{"formula": "ordered Zn2.5Cd0.5BeS2Te2", "sg": "Cm", "xc": "PBE0", "remark": "doubtful: it includes the strain energy of another functional's geometry", "excess enthalpy over a mechanical mixture of Pm Cd3BeS2Te2 and Pm Zn3BeS2Te2 [meV per atom]": -0.330}